Computed values

[r²SCAN+rVV10] atomic Cl adsorbed on Ge(111), with one H on each top Ge atom, coverage of 0.80 × 10¹⁴ cm⁻² (remark: at best metastable, as a reacted form is lower in r2SCAN+rVV10; a bond of the surface opens): shortest bond from adsorbate Cl to surface Ge = 2.21 Å